[r2SCAN] tetragonal P42/nmc Hf0.5Zr0.5O2 co-doped with Y on 6.25% of cation sites and F on 3.12% of anion sites, stress-free, one quasi-random Hf15Zr15Y2O62F2 cell (remark: not checked against measurements; the tetragonal cell is distorted, and is tetragonal only on average; the atoms moved further after the cell was relaxed, which leaves some stress): shortest lattice parameter of the pseudocubic cell = 5.098 Å, middle pseudocubic lattice parameter = 5.106 Å, maximum pseudocubic lattice parameter = 5.225 Å
[HSE06] diamond (C), Ni on a lattice site, with the pure elements as reservoirs (remark: a hybrid suits this metal reservoir poorly; not checked against measurements): defect formation energy at the valence band maximum (q = -2) = 15.12 eV
[RPBE//r2SCAN+rVV10] otherwise adsorbate-free Si(001)-2×1 at −3.0% in-plane strain, reaction SiH2Cl* → SiH2* + Cl* (decomposition of an adsorbed fragment; the group's Cl moves to a surface Si atom that is three or more bonds from its site, and its Si atom bonds to a surface Si atom that is two bonds from its site) at the two atoms of one dimer (Si-SiH2Cl and Si-Cl), 2.22 nm² cell (remark: r2SCAN+rVV10 missed its lab check on barriers; a state with two lone dangling bonds may have a lower, spin-polarized form): E_act = 0.70 eV, ΔE‡_rev = 0.89 eV
[BEEF-vdW on rescaled rev-vdW-DF2 geometries] NiSi(111) slab with one Ge atom substituted at the Si site 2.5 Å below its Ni/Si-terminated surface, axes b < a < c (remark: the same calculation in rev-vdW-DF2 missed its lab check on pure metals): substitutional energy of Ge at the Si site (μ_Ge and μ_Si from the pure solids) = 0.53 eV, energy of segregation from the corresponding site 4.9 Å deep to this site (negative if favorable) = 0.05 eV
[r2SCAN+rVV10] single Sc atom on freestanding graphene containing a V6 pore (one missing hexagon), where it lands: Bader charge of Sc = 1.89 e, Hirshfeld-partitioned spin magnetization on Sc = 0.00 Bohr magnetons, total spin moment M_tot = 0.01 Bohr magnetons, shortest Sc-C distance = 2.28 Å
[r2SCAN+rVV10] pristine (100) surface of TiN, reaction Mo(NMe2)4 → C8H23MoN4* + H* (by C-H scission, on the surface's metal atoms; Mo(NMe2)4 = tetrakis(dimethylamido)molybdenum), 1.16 nm² cell (remark: crowded by its periodic images): C–H separation at the saddle point for the bond that breaks = 1.37 Å, lower limit of the transition-state imaginary frequency = 687 1/cm, zero-point energy of the transition state less that of the separated reactants = 0.02 eV
[transition-state theory on r2SCAN+rVV10] clean (0001) facet of Co, reaction MoCl5 → MoCl4* + Cl* at a full inhibitor layer of (dimethylamino)trimethylsilane (bound by SiMe3(NMe2) → SiC5H14N* + ½ H2; 2.0 per nm²), 1.47 nm² cell, gas at 10 Pa (remark: not checked against measurements; an unconfirmed saddle; the inhibitors move aside, over an unknown barrier; with estimated vibrations): Arrhenius parameter Ea for the rate constant from the adsorbed state at 400 °C = 0.42 eV, log10 of the pre-exponential factor for the reaction from the adsorbed state in s⁻¹ at 400 °C = 13.2, base-10 logarithm of the unimolecular rate constant from the adsorbed state in s⁻¹ at 400 °C = 10.1, log10 of the backward rate constant (s⁻¹) at 400 °C = 12.7, log10 of the forward rate per site in s⁻¹ at 400 °C, ignoring the reverse reaction = 4.1
[DD-r2SCAN] GaP, Ge replacing P, in its lowest form at each charge (remark: not checked against measurements): Ω_rel at q = 0 = 6.2 Å^3, biaxial strain coefficient of the formation energy, (001) plane, tensile strain positive, charge state q = 0 = -40 meV/%, strain derivative of the defect formation energy for uniaxial stress along [110] (tensile strain positive), charge state 0, minimum over defect orientations = -40 meV/%, rate of change of the formation energy with uniaxial-stress tensile strain along [110], q = 0, highest value over orientations = 1 meV/%
[transition-state theory on optB88-vdW//r2SCAN+rVV10] amorphous Al2O3 with 7.2 OH/nm², reaction O-H* + MoO2Cl2 → O-MoO2Cl* + HCl at a full inhibitor layer of (diethylamino)trimethylsilane (bound by SiMe3(NEt2) + H* → SiC3H9* + C4H11N; 2.7 per nm²), less one molecule per cell,, 1.11 nm² cell, gas at 10 Pa (remark: not checked against measurements; one patch of a glass that a learned potential made; the slab has a lower form; with estimated vibrations): Arrhenius parameter Ea for the rate constant from the adsorbed state at 400 °C = 1.13 eV, base-10 logarithm of the unimolecular rate constant from the adsorbed state in s⁻¹ at 400 °C = 4.8, log10 of the backward rate constant (s⁻¹) at 400 °C = 8.0, Arrhenius desorption energy E_des of the gaseous product, T = 400 °C = 0.41 eV, log10 of the rate coefficient for desorption of the gaseous product in s⁻¹ at 400 °C = 12.5, log10 of the reactive sticking probability at 400 °C = -4.1
[ωB97M-V//ωB97X-D3(BJ)] the gas-phase oxidative addition Ir(C2H4)Cp + NH3 → IrH(C2H4)(NH2)Cp: Eckart tunneling coefficient of the highest-lying transition state at 100 °C = 1, Eckart tunneling coefficient of the highest-lying transition state at 200 °C = 1, Eckart tunneling coefficient of the highest-lying transition state at 300 °C = 1, Eckart tunneling coefficient of the highest-lying transition state at 400 °C = 1
[scalar-relativistic r2SCAN] single gas-phase pair of neutral O and Ba atoms, lowest electronic state found, spin-unrestricted (remark: spin-contaminated, so the true ground state's may differ): net unpaired electron count at an internuclear distance of 0.25 Å = 0.00, net unpaired electron count at an internuclear distance of 0.45 Å = 0.00
[optB88-vdW//r2SCAN+rVV10] amorphous SiO2 with 4.1 OH per nm², reaction O-H* + Ru(PhEt)(Et-chd) → O-Ru(PhEt)(Et-chd·H)* (Ru(PhEt)(Et-chd) = (1-ethyl-1,4-cyclohexadiene)(ethylbenzene)ruthenium) at a full inhibitor layer of acetic acid (bound by AcOH + OH* → C2H3O2* + H2O; 3.4 per nm²), less one molecule per cell,, 1.45 nm² cell (remark: not checked against measurements; a spectator ligand has slipped on or left its metal; one patch of a glass that a learned potential made; the slab has a lower form): ΔE_rxn (separated reactants → adsorbed products) = -0.38 eV